Crystal	Space group	Case	Method	Remark	Result
a-In–Ga–Zn–O with cation ratio In:Ga:Zn = 3:1:1	-	In atom (with a share of the trapped electrons; neighbours O at 2.13, 2.14, 2.34 and 2.39 Å; nearest metal Ga at 2.68 Å; 1.66 Å from the defect) at an O vacancy (charge 0; the missing O was bonded to 1 In and 2 Ga; nearest metals Ga at 1.6 Å, In at 1.7 Å, Ga at 2.4 Å, Zn at 2.6 Å and In at 3.4 Å)	HSE06 ΔSCF on r²SCAN geometries	not checked against measurements; a learned potential made the glass	core-level In 3d binding-energy shift (relative to its element's mean in the defect-free film) -0.32 eV
zinc-blende GaN doped with 6.25% Zn on the cation sublattice and compensated by 2.08% vacancies on the N sublattice	-	zero external stress, random alloy modelled by one Ga45Zn3N47 SQS	r²SCAN+rVV10	not checked against measurements	lattice constant a 4.504 Å
gas-phase ion-pair formation e⁻ + HNEt2 → CH3CHNHCH2CH3⁺ + H⁻ + e⁻	-	parent molecule: diethylamine	ωB97M-V//ωB97X-D3(BJ)	not checked against measurements	thermochemical threshold energy at 0 K 8.26 eV
clean (110)-oriented RuAl surface	-	C atom (bonded to 2 H, C and Al, and to Ru of the surface; C-C 1.53 Å, C-Al 2.01 Å, C-surface Ru 2.52 Å) of intact adsorbed AlEt3, surface concentration Γ = 1.00 nm⁻²	r²SCAN on r²SCAN+rVV10 geometries	-	Bader charge of C (ground state) -0.64 e; Bader charge of C (with the core hole, counting its charge) -1.29 e; adsorbate's gain of Bader electrons with the core hole (which overstates the charge transfer) 0.58
atomic N adsorbed on fluorinated rutile TiO2(110), with 5.2 terminal F and 5.2 bridging F per nm²	-	at an adsorbate coverage of 0.87 per square nanometre	r²SCAN+rVV10	the surface is metastable, as it has a lower form	net Bader charge on the adsorbate -0.08 e; vacuum level shift on adsorption 0.05 eV; magnitude of the adsorbate's Hirshfeld spin moment 0.75 μB
amorphous InGaZnO4 of low density (5.24 g/cm³)	-	Zn atom (bonded to 3 O; 3.10 Å from the defect) at interstitial H (charge -1; as a hydroxyl; nearest metals Ga at 2.5 Å, In at 2.8 Å, Zn at 3.1 Å, Ga at 3.2 Å and Zn at 5.4 Å)	HSE06 on r²SCAN geometries	such values missed their lab check; a learned potential made the glass; it may ionize in a larger cell; metals trap two of the electrons, and in HSE06 such forms are almost never as stable as charge +1; includes a lasting rearrangement of the glass	quadrupole coupling C_Q of ⁶⁷Zn 58.8 MHz
silicon (Si)	Fd-3m	interstitial O at the perfect screw dislocation, Burgers vector 1/2⟨110⟩, line along ⟨110⟩, core structure: glide set, reconstructed with a double period, one defect per 15.4 Å of line	dielectric-dependent r²SCAN hybrid on r²SCAN geometries	the same calculation in r2SCAN missed its lab check; the clean core has a lower form, which was corrected for	binding energy to the dislocation (positive if they attract, charge 0) 1.38 eV
gaseous Nb(NH2)3⁻	-	quartet, anion of: triamidoniobium	ωB97X-D3(BJ)	a ground state's spin is unsure	Hirshfeld charge on the Nb atom 0.20 e; Hirshfeld charge on each amido ligand -0.40 e; Hirshfeld spin population on the Nb atom 2.66; Hirshfeld spin population on each amido ligand 0.11
the C11b MoSi2(110) / 7 atomic planes of Ta-terminated rock-salt TaN(111) / C11b MoSi2(110) junction	-	listed from the bottom up, matched at 3:7:3 surface cells, strained by up to 3.3%, each crystal's close-packed rows turned from the last one's by 19° then 19°	r2SCAN	an idealized interface; a lower structure may exist	interlayer spacing (between the TaN and the upper MoSi2) 2.33 Å; shortest N-Si distance (between the TaN and the upper MoSi2) 3.60 Å; shortest N-Mo distance (between the TaN and the upper MoSi2) 3.72 Å; shortest Ta-Si distance (between the TaN and the upper MoSi2) 2.47 Å; shortest Ta-Mo distance (between the TaN and the upper MoSi2) 2.68 Å
isolated neutral Sb–Tl atom pair	-	lowest state found, impact parameter b = 0, vs. E_cm	scalar-relativistic LDA	not checked against measurements	distance of closest approach (at 300 eV) 1.034 Å; distance of closest approach (at 1000 eV) 0.775 Å; distance of closest approach (at 3000 eV) 0.570 Å
(111) face of bare silver	-	ordered monolayer of the thiol C8H18S (R-SH → RS* + ½ H2, R = octyl), 3.97 molecules/nm², 2 per cell	r²SCAN+rVV10 on rev-vdW-DF2 geometries	this kind of calculation missed its lab check; without the metal adatoms that real thiolates bind; such changes were mostly too negative	change in work function on coating -0.71 eV
wurtzite-type GaN with scandium on 25% of the cation sites, filling adjoining basal planes sequentially	-	Ga36Sc12N48 cell at its equilibrium lattice parameters	r²SCAN+rVV10	-	mean Bader charge of Sc 1.85 e; mean Bader charge of Ga 1.65 e; mean Bader charge of N -1.70 e
2H-WSe2 (P63/mmc) with a substitutional Nb_W density of 5.0×10²⁰ cm⁻³ (3.12% of the W sublattice)	-	periodically doped bulk layered solid, neutral dopants, cell held at the pristine r2SCAN+rVV10 size and shape, no spin-orbit interaction	r²SCAN on r²SCAN+rVV10 geometries	the same calculation in HSE06 missed its lab check	theoretical change in the band gap on doping (between the host-like band edges) -0.029 eV
copper (Cu)	Fm-3m	Cu-site Se at the energy barrier top for 1/6[11-2] shear on (111)	PBEsol on r²SCAN geometries	not checked against measurements	segregation energy (on the site nearest the fault plane, negative if bound) -0.182 eV
F-loss channel forming MnF2⁻ in DEA to gaseous MnF3	-	-	CCSD(T)//ωB97X-D3(BJ)	not checked against measurements; spin-contaminated	thermochemical threshold energy at 0 K 2.06 eV
fluorinated α-Al2O3(0001), with 15.3 F per nm²	-	reaction Al* + 3 F* + 2 HCOOH(g) → Al vacancy + AlF(HCOO)2(g) + 2 HF(g) at a top Al atom (originally bonded to 3 O and 3 F), 1.37 nm² cell	HSE06-D3(BJ)//r²SCAN+rVV10	r2SCAN+rVV10 missed its lab check on which materials etch	overall reaction energy per atom removed 4.39 eV